First-principles data

PBEsol run on ZnV₂N [#166] finished: density of states within about 0.4 eV of the Fermi level = 0.672 states/eV per atom
SG4 run on Mo₂TiWSe₈ [#44], neutral molybdenum-site vacancy (VMo), 24 atoms per supercell finished: density of states within about 0.4 eV of the Fermi level = 0.500 states/eV per atom
HSE12s run on MoWTa₂C₄ [#156] finished: density of states within about 0.4 eV of the Fermi level = 0.395 states/eV per atom
rVV10 run on V₂CS₂ [#166], arsenic incorporated on the sulfur sublattice (As(S)), 1-in-14 replacement finished: density of states within about 0.4 eV of the Fermi level = 0.412 states/eV per atom